formula, system, theory, remark, quadrupole coupling C_Q of ¹¹⁵In [MHz]
amorphous In-Zn oxide (In:Zn = 1:1), "In atom (bonded to 5 O; to 6 O without the defect; 2.88 Å from the defect) at an O vacancy (charge 0; the missing O was bonded to 3 In and 1 Zn; nearest metals Zn at 1.6 Å, In at 2.0 Å, In at 2.0 Å, In at 2.9 Å and In at 3.1 Å)", LAK on r²SCAN geometries, "such values missed their lab check, which had only other elements; a learned potential made the glass", 140